## alpha-ZnCl2
r2SCAN results
net moment: 0.0 μB per atom

## ordered In0.75Al0.25As (P-43m)
HSE06 results
energy of formation: -0.4 eV per atom

## MgGa2GeN4 (Pmn21)
HSE06 results
calculated band gap: 3.6 eV

## ScCu2 (I4/mmm)
isotropic Eliashberg theory in r2SCAN results
superconducting temperature by isotropic Eliashberg theory in r2SCAN: 0.0 K

## ordered Mg0.75Zn0.25Te (P-43m)
HSEsol results
energy of formation: -0.9 eV per atom

## Ca5Al2Bi6 (Pbam)
r2SCAN+rVV10 results
energy of formation: -0.8 eV per atom

## Ti3Ni13 (P-6m2)
Meep, on r2SCAN results
wire-grid extinction ratio at 193 nm: 10.9 dB
wire-grid transmittance at 193 nm: 26 %

## CdIn2GeN4 (Pmn21)
HSE06 results
calculated least direct gap: 1.44 eV